Computed values

Task: estimate the DFT-r2SCAN result for an In atom (neighbours O at 2.05, 2.11 and 2.18 Å; nearest metal Zn at 3.30 Å; 2.51 Å from the defect) with the most spin in its sphere at an O vacancy holding one H (charge 0; as H on metal; the missing O was bonded to 3 In and 1 Ga; nearest metals Ga at 1.9 Å, In at 2.3 Å, In at 2.5 Å, In at 2.8 Å and In at 2.9 Å) in low-density non-crystalline InGaZnO4 (mass density 5.53 g/cm³) (remark: not checked against measurements; a learned potential made the glass; this method's Ga and In couplings were 30 to 70% too small in two measured radicals; the isotropic part lacks core polarization; this form is never the stable one in HSE06).
Answer: isotropic hyperfine constant A_iso of ¹¹⁵In 5511 MHz, ¹¹⁵In hyperfine coupling tensor principal component (smallest in magnitude) 5400 MHz, principal ¹¹⁵In hyperfine coupling constant of intermediate magnitude 5405 MHz and ¹¹⁵In HFCC (largest-magnitude principal component) 5728 MHz